Simulation summary

crystal & space group & case & theory & remark & result \\
\hline
one S atom on free-standing monolayer 1H-MoS2 with two S vacancies, one in each face and as close as they can be & - & - & RPBE-D3(0) on r2SCAN+rVV10 geometries & r2SCAN+rVV10 missed the one such barrier measured; bonds of the sheet break open; only between two bound sites, not for getting free; assumes that the spin changes freely; leaving the opening costs more; changing places with one of the sheet's atoms may be far easier; partly strain, at r2SCAN+rVV10's lattice constant & barrier height for translocation through the sheet starting from where it lands 2.73 eV \\
gold & - & vacancy-assisted diffusion of substitutional Mg on Au sites, path: the lowest for long-range travel & r2SCAN meta-GGA & a rival form or path lies close; the same calculation in PBEsol missed its lab check & migration volume ΔVm = ∂Em/∂P 3.3 Å3; strain derivative of the migration barrier for biaxial strain in the (111) plane (tensile positive), minimum over orientations -22 meV/%; dE_m/dε for in-plane biaxial strain, (111) plane (ε > 0 in tension, max. over orientations) -12 meV/%; lowest (signed) strain coefficient of the migration energy among orientations, under uniaxial tension along [100] -48 meV/%; max. dE_m/dε over orientations (uniaxial stress ∥ [100], tensile ε > 0) 23 meV/% \\
rutile titanium dioxide & P4₂/mnm & Ti-site Al complexed with O-site F, charge +1, spin 1/2, about C1 symmetry, nucleus: Al with 5 O at 1.85 to 1.94 Å and 1 F at 1.92 Å, part of the defect, 1.94 Å from the atom with the most spin & r2SCAN on HSE06 geometries & the isotropic part lacks core polarization & isotropic component of the aluminum-27 hyperfine interaction -19.6 MHz; b(²⁷Al) = (A∥ − A_iso)/2 0.91 MHz \\
MoP & P-6m2 & Be migration by the vacancy mechanism, on P's site, paired with a vacancy of P & RPBE on r2SCAN geometries & the same calculation in r2SCAN missed its lab check & activation energy for diffusion with a frozen-in vacancy concentration 2.00 eV \\
sinoite (disilicon dinitride oxide) & - & Si-site Cr, charge -2, spin 2, about C1 symmetry, nucleus: Si with 1 O at 1.65 Å and 3 N at 1.65 to 1.76 Å, 3.22 Å from the atom with the most spin & PBEsol on HSE06 geometries & the isotropic part lacks core polarization & ²⁹Si a_iso -8.62 MHz; ²⁹Si anisotropic HFCC A_aniso (A∥ = A_iso + 2A_aniso) -0.51 MHz \\
non-crystalline In–Ga–Zn oxide with [In]:[Ga]:[Zn] = 3:2:1 & - & O atom (neighbours Ga at 1.88 Å (which has 4 O), Zn at 1.97 Å (4 O), In at 2.05 Å (5 O); 2.72 Å from the defect) at an O vacancy (charge 0; the missing O was bonded to 1 In and 2 Ga; nearest metals Ga at 1.5 Å, In at 1.9 Å, Ga at 2.2 Å, Ga at 3.4 Å and Ga at 3.5 Å) & LAK with a full core hole on r2SCAN geometries & such values missed their lab check; a learned potential made the glass & O K-edge absorption onset shift relative to the same atom without the defect -0.02 eV; O K-edge NEXAFS centroid shift referenced to the same atom without the defect -0.15 eV \\
hexagonal boron nitride & - & B-site Al complexed with a missing N atom, at the measured lattice, charge 0, spin 1/2, about C2 symmetry, nucleus: B with 2 N at 1.43 Å, with the most spin, mean of 2 alike & r2SCAN on HSE06 geometries & in a test radical the isotropic part was over 25% off the all-electron value & isotropic hyperfine parameter a for ¹¹B 263 MHz; ¹¹B anisotropic hyperfine constant b (A∥ = a + 2b) 21.8 MHz \\
amorphous Ga-Zn-O with Ga:Zn = 2:1 & - & Zn atom (bonded to 4 O and 1 H; to 4 O without the defect; 1.75 Å from the defect) at interstitial H (charge -1; as H on metal; nearest metals Ga at 1.7 Å, Zn at 1.8 Å, Ga at 2.2 Å, Zn at 3.0 Å and Ga at 3.1 Å) & r2SCAN meta-GGA & such values missed their lab check; a learned potential made the glass; usually not the lowest form at this charge & ⁶⁷Zn quadrupolar coupling constant C_Q -9.2 MHz; EFG asymmetry parameter η 0.46 \\
wurtzite AlN & P63mc & Mo on Al's site, net spin 1 μB at charge +2 and 2 μB at charge +1 & HSE06 + one-dimensional multiphonon theory & from an extrapolated curve; other routes probably dominate; such values missed their lab check badly, and real capture can be far faster & direct non-radiative multiphonon capture cross-section for holes at 300 K, defect initially in charge state +1 5.3e-23 cm²; direct non-radiative multiphonon capture cross-section for holes at 150 K, defect initially in charge state +1 4.7e-24 cm²; direct non-radiative multiphonon capture cross-section for holes at 450 K, defect initially in charge state +1 2.3e-22 cm²; hole capture coefficient Cp at 300 K by direct multiphonon capture, initial charge state +1 4.9e-16 cm³/s; thermal activation energy of σp near 300 K, hole capture by the defect in charge state +1 0.09 eV \\
α-AlF₃ (11-20) & - & ligand transfer F* + SiHCl(CH3)2 → Cl* + SiHF(CH3)2, which hands Cl to a top Al atom (originally bonded to 5 F), surface unit cell of 1.39 nm² & transition-state theory on RPBE//r2SCAN+rVV10 & r2SCAN+rVV10 missed its lab check on barriers; a lower path may exist & log10 of the rate per vacant site in s⁻¹ for barrier crossing from the gas phase, 1 Torr and 150 °C -9.3; log10 of the rate per vacant site in s⁻¹ for barrier crossing from the gas phase, 1 Torr and 250 °C -7.6; log10 of the rate per vacant site in s⁻¹ for barrier crossing from the gas phase, 1 Torr and 350 °C -6.3 \\
amorphous SiOCN with 11 at.% H (Si₄₀O₄₀N₁₈C₁₀H₁₄ model) & - & reaction Si-C + HCl → Si-Cl + H-C of one molecule with one Si-C bond, 1.88 Å bond taken as typical, attacked Si (2 O, 1 N, 1 C), leaving C (4 Si, at 105°, 111° and 122° to the bond) & r2SCAN+rVV10 & the glass is a bond-switching model & ZPE correction to the energy of the reactant complex (relative to the isolated molecule and pristine glass) 0.05 eV; zero-point energy correction to the reaction energy (relative to the free gas and the empty glass) 0.18 eV \\
amorphous SiO₂ with 1.4 × 10¹⁴ free OH groups/cm² & - & etch step (*O)SiF3 + HF(g) + NH3(g) → *OH + NH3(g) + SiF4(g) (HF breaking the last Si-O back bond, with NH3 as the proton's relay; once the site has reacted with 2 HF), Si site, reactant r(Si-F) = 1.56, 1.57, 1.58 Å and r(Si-O) = 1.59 Å, rupture of the 1.59 Å bond, A_cell = 1.45 nm² & HSE06-D3(BJ)//r2SCAN+rVV10 with a ωB97M-V cluster correction & r2SCAN+rVV10 missed its lab check on barriers; a barrierless path may exist; a higher saddle may lie on the way; one patch of a glass that a learned potential made; one site of one small amorphous model; the saddle covers only a later part of the step; the surface is metastable, as it has a lower form & kinetic barrier from the starting point of the reaction pathway 0.42 eV; E(TS) − E(separated reactants) -0.94 eV; maximum energy increase from any state to any later state along the reaction path, counting desorption 1.38 eV \\